Calculated properties

compound; system; theory; remark; isotropic hyperfine coupling constant of ¹⁷⁷Hf [MHz]; ¹⁷⁷Hf dipolar HFC A_dip (A∥ = A_iso + 2A_dip) [MHz]
m-hafnium(IV) oxide; Ba–S defect pair (Ba_Hf–S_O), charge -1, spin 1/2, on the O site with 3 Hf at a mean 2.08 Å, about C1 symmetry, nucleus: Hf with 7 O at 2.05 to 2.29 Å, 3.39 Å from the atom with the most spin; DD-PBE0 on HSE06 geometries; "this charge is never the stable one; the isotropic part lacks core polarization"; -9.05; -0.33